Simulation summary

bare Cu2O(111), ordered monolayer of the amine C4H11N (R-NH2 → RNH2*, R = butyl), 4.84 molecules per nm², 3 per cell
functional: BEEF-vdW on rev-vdW-DF2 geometries
remark: this kind of calculation missed its lab check; such changes were mostly too negative; a non-stoichiometric surface may be more stable; not every molecule is bonded to the surface; includes a rearrangement of the surface
change in work function on coating (the step in the vacuum level, with no band bending): -2.45 eV

*CH<sub>3</sub>NHCHC → *CH<sub>2</sub>NHCHC + *H over Ni(111)
functional: RPBE//rev-vdW-DF2
remark: not checked against measurements
reaction energy (each species adsorbed separately): 0.25 eV